DFT results

Formula; Case; Theory; Remark; Solute segregation energy at the fracture surface, lowest-energy site of both surfaces, relative to a substitutional site in bulk Cu (negative means attraction to the surface) [eV]
Mn at the Σ17 (410)[001] symmetric tilt grain boundary in fcc Cu; one solute atom per 0.79 nm²; r²SCAN; not checked against measurements; -0.20